Calculated properties

- monoclinic gold fluoride (Au2F5) (No. 15): r²SCAN shifted to the HSE06 gap 589 nm refractive index 1.50
- 3C-SiC(001) with a RhTe2 overlayer: r²SCAN with HSE06 band edges (remark: this method failed its lab check) n-type Schottky barrier height 0.20 eV, p-type Schottky barrier height 2.02 eV